First-principles data

Sc2Ge2Te5 (P-3m1), -2.4% uniaxial strain along [0001] by rev-vdW-DF2 → strain energy 2.614 meV/atom, uniaxial tensile stress (negative in compression) -1.211 GPa
ordered Hf0.25Zr0.75O2 (Amm2), +0.75% biaxial strain in the (001) plane by PBE → strain energy 1.916 meV/atom, avg. in-plane stress (+ = tension) 3.925 GPa
tetragonal germanium dioxide, +1% biaxial strain in the (100) plane by rigid-ion Morse (force field) → strain energy 3.056 meV/atom, avg. in-plane stress (+ = tension) 5.159 GPa
SrTaNb2C6 (Cm), -3.6% biaxial strain in the (010) plane by PET-MAD-S 1.6 (machine-learned potential) → strain energy 27.19 meV/atom, avg. in-plane stress (+ = tension) -10.04 GPa
GST124, free-standing 2D crystal, +2% uniaxial strain along a shortest lattice vector by PBE → strain energy 2.298 meV/atom, uniaxial stress (tension positive) 1.639 N/m
MoSeTe (P-6m2), -1.5% biaxial strain in the (0001) plane by LDA → strain energy 6.281 meV/atom, avg. in-plane stress (+ = tension) -3.158 GPa
cubic aluminum phosphide, +2.4% biaxial strain in the (110) plane, other dimensions held by PBE → strain energy 14.22 meV/atom, avg. in-plane stress (+ = tension) 4.381 GPa
WMoSe2Te2 (P-6m2), +1.5% biaxial strain in the (0001) plane, other dimensions held by PBE+D3(BJ) → strain energy 5.672 meV/atom, avg. in-plane stress (+ = tension) 2.784 GPa
SnGeBi4Se8, free-standing 2D crystal, +2% biaxial strain in its plane by PET-OMat-S+D3(BJ) (machine-learned potential) → strain energy 3.699 meV/atom, mean in-plane stress (σxx + σyy)/2 (negative in compression) 1.419 N/m
MgO (Fm-3m), +1.2% biaxial strain in the (001) plane by PET-OMAD-S+D3(BJ) (machine-learned potential) → strain energy 2.853 meV/atom, avg. in-plane stress (+ = tension) 4.060 GPa
TiO2 (P3121), +0.8% uniaxial strain along [1-100] by GFN1-xTB (tight binding) → strain energy 0.159 meV/atom, uniaxial tensile stress (negative in compression) 0.376 GPa
Rb4Si2GeCS2 (Cm), +1.6% uniaxial strain along [100] by PBE → strain energy 0.571 meV/atom, uniaxial tensile stress (negative in compression) 0.414 GPa